Formula	Symmetry	Case	Theory	Result
Al1 Co5 Mo1 Ta1	Amm2, orthorhombic	-	GGA-PBEsol	N(E) within ~0.4 eV of E$_{F}$ 0.850 states/eV per atom
Cu1 Rh3	I4/mmm, tetragonal	silver atom occupying a copper lattice site (Ag$_{Cu}$), Ag doping level: 25%	GGA-PBEsol	N(E) within ~0.4 eV of E$_{F}$ 1.494 states/eV per atom
As1 Pd5 Sc1	P4/mmm, tetragonal	gallium atom occupying an arsenic lattice site (Ga$_{As}$), on 1 of 4 sublattice sites	optB88-vdW	N(E) within ~0.4 eV of E$_{F}$ 0.215 states/eV per atom
Fe3Sn4	C2/m	neutral Sn vacancy (site 1 of 2), 28-atom cell	HISS	N(E) within ~0.4 eV of E$_{F}$ 0.279 states/eV per atom; degree of spin polarisation around E$_{F}$ 0.45 %; cell spin magnetic moment 0.274 μ_B; maximum site-projected spin moment 3.081 μ_B
C3 Nb1 Ta5	P3m1, trigonal	-	r²SCAN+SOC	N(E) within ~0.4 eV of E$_{F}$ 0.237 states/eV per atom
La1 Pd1 Zn1	Pnma, orthorhombic	gallium atom occupying a zinc lattice site (Ga$_{Zn}$), on 1 of 8 sublattice sites	r²SCAN+SOC	N(E) within ~0.4 eV of E$_{F}$ 0.615 states/eV per atom
C5 Nb2 Ta8	P$\bar{1}$, triclinic	neutral tantalum-site vacancy (V$_{Ta}$) (site 2 of 4), supercell size: 30 atoms	r²SCAN	N(E) within ~0.4 eV of E$_{F}$ 0.386 states/eV per atom
Au1 Sn1 Zr6	Pm$\bar{3}$, cubic	antimony atom occupying a tin lattice site (Sb$_{Sn}$), on 1 of 4 sublattice sites	MS-PBEl	N(E) within ~0.4 eV of E$_{F}$ 0.839 states/eV per atom
Al3 Cu4	R3m, rhombohedral	zinc atom occupying an aluminum lattice site (Zn$_{Al}$) (site 3 of 3), Zn doping level: 16.7%	r²SCAN	N(E) within ~0.4 eV of E$_{F}$ 0.268 states/eV per atom
Cs2Mo3As3	P-6m2	Si substituting for As (site 2 of 2), 1 in 12	GGA-PBEsol	N(E) within ~0.4 eV of E$_{F}$ 0.599 states/eV per atom
Sr5Ag3	Fmmm	-	r²SCAN	N(E) within ~0.4 eV of E$_{F}$ 0.676 states/eV per atom
Hf2 In1 Te4	P2/m, monoclinic	-	vdW-DF-C09	N(E) within ~0.4 eV of E$_{F}$ 0.445 states/eV per atom
MoGeSi	P4/nmm	neutral Si vacancy, 24-atom cell	HSE	N(E) within ~0.4 eV of E$_{F}$ 0.239 states/eV per atom
Al4 C6 Hf2 Zr1	R3m, rhombohedral	-	HSE03	N(E) within ~0.4 eV of E$_{F}$ 0.097 states/eV per atom
Ba8 Cu1 Ga2	C2/m, monoclinic	potassium atom occupying a barium lattice site (K$_{Ba}$) (next to 1 Cu and 3 Ga), K doping level: 12.5%	GGA-PBEsol	N(E) within ~0.4 eV of E$_{F}$ 1.020 states/eV per atom
β-LiPb	-	neutral lead-on-lithium antisite defect (Pb$_{Li}$), supercell size: 32 atoms	r²SCAN	N(E) within ~0.4 eV of E$_{F}$ 0.322 states/eV per atom